{"formula": "Ca1 Cl2 I2 Rb2", "sg": "#139", "xc": "DFT-LDA", "remark": "doubtful: it includes the strain energy of another functional's geometry", "heat of formation [eV/atom]": -2.14}